Calculated properties

Task: estimate the r2SCAN+rVV10 shifted to the HSE06 gap result for C14H10BrN3O3S (space group P-1).
Answer: theoretical offset of the absorption onset above the band gap 0.15 eV, direct absorption onset at α = 10 μm⁻¹ 3.76 eV, absorption coefficient at 589 nm from direct transitions 0.00 per μm and ideal PCE at 0.5 μm absorber thickness (direct transitions only) 6.3 %

Q: What does r2SCAN+U shifted to the HSE06 gap give for Bi2VO5 (space group Ama2)?
A: The theoretical offset of the absorption onset above the band gap is 0.25 eV, the direct absorption onset at α = 10 μm⁻¹ is 4.38 eV, the absorption coefficient at 589 nm from direct transitions is 0.020 per μm and the ideal PCE at 0.5 μm absorber thickness (direct transitions only) is 15.7 %.

Q: What does r2SCAN+rVV10 shifted to the HSE06 gap give for ZrP2Se6 (space group R3)?
A: The theoretical offset of the absorption onset above the band gap is 0.05 eV, the direct absorption onset at α = 10 μm⁻¹ is 2.67 eV, the absorption coefficient at 589 nm from direct transitions is 0.00 per μm and the ideal PCE at 0.5 μm absorber thickness (direct transitions only) is 15.5 %.

Q: What does r2SCAN+rVV10 shifted to the HSE06 gap give for C6H4O2N2 (space group P-1)?
A: The theoretical offset of the absorption onset above the band gap is 0.09 eV, the direct absorption onset at α = 10 μm⁻¹ is 2.89 eV, the absorption coefficient at 589 nm from direct transitions is 0.00 per μm and the ideal PCE at 0.5 μm absorber thickness (direct transitions only) is 6.3 %.

Q: What does r2SCAN+rVV10 shifted to the HSE06 gap give for Se2IBr (space group C2/c)?
A: The theoretical offset of the absorption onset above the band gap is 0.05 eV, the direct absorption onset at α = 10 μm⁻¹ is 1.36 eV and the ideal PCE at 0.5 μm absorber thickness (direct transitions only) is 31.2 %.

Q: What does r2SCAN+U shifted to the HSE06 gap give for NiFe3Sn2(PO4)6 (space group R3)?
A: The theoretical offset of the absorption onset above the band gap is 0.03 eV, the direct absorption onset at α = 10 μm⁻¹ is 1.12 eV, the absorption coefficient at 589 nm from direct transitions is 0.00 per μm and the ideal PCE at 0.5 μm absorber thickness (direct transitions only) is 5.3 %.

Task: estimate the r2SCAN+U shifted to the HSE06 gap result for RaMnO2 (space group P3121).
Answer: theoretical offset of the absorption onset above the band gap 0.52 eV, direct absorption onset at α = 10 μm⁻¹ 3.57 eV, absorption coefficient at 589 nm from direct transitions 0.00 per μm and ideal PCE at 0.5 μm absorber thickness (direct transitions only) 6.9 %

Q: What does r2SCAN+rVV10 shifted to the HSE06 gap give for LuScCCl2 (space group P3m1)?
A: The theoretical offset of the absorption onset above the band gap is 0.27 eV, the direct absorption onset at α = 10 μm⁻¹ is 1.95 eV, the absorption coefficient at 589 nm from direct transitions is 22 per μm and the ideal PCE at 0.5 μm absorber thickness (direct transitions only) is 20.4 %.